Simulation summary

## YIr [Cmcm]
DFT-r2SCAN results
net magnetic moment μ: 0.00 μB per atom

## monoclinic copper magnesium oxide (CuMg5O6) [#5]
r2SCAN+U results
max. atomic moment: 0.66 μ_B
Js: 0.00 T
magnetic energy difference ΔE = E_other − EFM (lowest-energy other order): -22 meV per magnetic atom

## monoclinic scandium gallium hafnium oxide (Sc2Ga2Hf5O16) [#12], (6 0 -1) surface plane
DFT-r2SCAN results
surface energy σ: 1.09 J/m^2

## monoclinic manganese iron germanide (MnFeGe2) [#4]
DFT-r2SCAN results
E_f: 0.02 eV/atom